S on Cl's site in TlCl in Pm-3m was studied in r2SCAN+rVV10, against HSE06's band edges, where its dopant acceptor ionisation energy (Ea − Ev) equals 0.88 eV and its distance of the deepest charge transition level from the closer band edge equals 0.88 eV.
The point defect P_S in orthorhombic ZnBeS2 in Pna21, orthorhombic was studied in r2SCAN+rVV10, against HSE06's band edges, where its dopant acceptor ionisation energy (Ea − Ev) equals 1.21 eV and its distance of the deepest charge transition level from the closer band edge equals 1.21 eV.
Within r2SCAN, against HSE06's band edges, the point defect P_S in tetragonal K2Zn3S4 in P-4m2, tetragonal is found to have a dopant acceptor ionisation energy (Ea − Ev) of 0.88 eV and a distance of the deepest charge transition level from the closer band edge of 0.88 eV.
Within r2SCAN+rVV10, against HSE06's band edges, the point defect P_S in monoclinic GeSiS3 in P21/c, monoclinic is found to have a dopant acceptor ionisation energy (Ea − Ev) of 0.99 eV and a distance of the deepest charge transition level from the closer band edge of 0.99 eV.